When interstitial O atom in the vicinity of the a-ZrO$_2$/a-Al$_2$O$_3$ interface (d = 0.2 Å from interface 2 (a-Al$_2$O$_3$ side), Al_1O_1Zr_2 neighbour shell at q = 0, Al_1Zr_2 at q = -2) is calculated with TASK (remark: one site in one model; not converged with the cell's size; the same calculation in HSE06 missed its lab check), the (0/-2) charge transition level above the VBM of amorphous ZrO$_2$ is 1.26 eV.
We ran r²SCAN on interstitial O atom in the vicinity of the a-ZrO$_2$/a-SiO$_2$ interface (a-ZrO$_2$, 0.4 Å from interface 1, bonding 1 O + 1 Zr (charge +2) / 1 Si + 1 Zr (charge -2)) (remark: one site in one model; a metastable level in HSE06; the glass itself may hold the carrier; includes a wider rearrangement of the stack; not converged with the cell's size; the same calculation in HSE06 missed its lab check) and found that its (+1/-2) charge transition level above the VBM of amorphous ZrO$_2$ is 0.59 eV, its (0/-1) charge transition level above the VBM of amorphous ZrO$_2$ is 0.70 eV and its (-1/-2) charge transition level above the VBM of amorphous ZrO$_2$ is 0.46 eV.